Computed values

Task: estimate the hybrid DFT (HSE06) result for Na3SrEu2Bi3 [Amm2].
Answer: calculated E_gap 0.82 eV

Task: estimate the hybrid DFT (HSE06) result for ordered Rb0.5K0.5InTe2 [I422].
Answer: calculated E_gap 1.79 eV